harmonic transition-state theory on r²SCAN+rVV10//rev-vdW-DF2 predicts that the reaction HI* → H* + I* on Ru(0001) precovered with 1.3 cod per nm² (1.59 nm² cell, cod: 1,5-cyclooctadiene) (remark: the same calculation in rev-vdW-DF2 missed its lab check on clean surfaces' barriers; the saddle is mainly another motion than the bond's breaking) has a log10 of the forward rate constant in s⁻¹ at 200 °C of 10.9, a log10 of the forward rate constant in s⁻¹ at 300 °C of 11.3, a log10 of the forward rate constant in s⁻¹ at 400 °C of 11.6 and a log10 of the reverse rate constant in s⁻¹ at 300 °C, per site at unit coverages of -10.6. HISS gives the V_O–Mg_Si complex in alpha-quartz silica (net spin 0 μB at charge 0 and 1 μB at charge -1, in a metastable form at charge -1) (remark: such values missed their lab check) a vertical optical transition energy for electron ionization at q = -1 of 5.84 eV and a vertical photoluminescence energy for hole capture at charge -1 of 3.13 eV.